{"formula": "MgSiP2 (magnesium silicon phosphide)", "sg": "#8", "xc": "DFT-LDA", "heat of formation [eV atom⁻¹]": -0.34}
{"formula": "AlGa4Sb4As", "sg": "#119", "xc": "DFT (PBEsol)", "θ_D from elastic constants [K]": 269.1}
{"formula": "CuCo2Ti3", "sg": "#123", "case": "(001) in-plane biaxial strain of -3%", "xc": "PET-OMat-S (machine-learned potential)", "energy relative to the unstrained structure [meV atom⁻¹]": 8.760, "direction-averaged in-plane stress σ_ip (positive for tension) [GPa]": -3.073}
{"formula": "SnAuBa", "sg": "#194", "xc": "DFT-LDA", "DOS near E_F (about ±0.2 eV) [states/eV per atom]": 1.052}